Calculated properties

formula, space group, system, method, remark, surface energy [J/m2]
BaMn3O6, C2/m, (310) surface, r2SCAN, -, 0.84
chalcopyrite P2SnZn (102), I-42d, -, r2SCAN, -, 0.87
Dy-Sc compound Dy2Sc, P63/mmc, (0001) face, r²SCAN+rVV10, -, 1.17
Nb4Cr2Si5, Ibam, "(100) surface, no spin", PBEsol, -, 2.22
weberite Ca2O7Sb2 (011), -, -, r2SCAN, may be polar, 1.68
La-Rh-In compound LaRhIn5, P4/mmm, (100) face, r2SCAN, -, 0.94
Ge4O9Sr (02-21), P321, -, r2SCAN, -, 1.12
BiInO2 (bismuth indium oxide), P21/m, (20-1) face, r²SCAN+rVV10, -, 0.73
Rb3Se2Te (11-20), P-62m, -, r²SCAN+rVV10, -, 0.26
Co-Al compound Co3Al4, R-3m, (0001) face, r2SCAN, -, 1.84
Ag2AlBS4, I-4, (103) surface, r2SCAN, -, 0.61
Ho2Ir2Si (holmium iridium silicide), C2/c, (101) face, r2SCAN, -, 1.47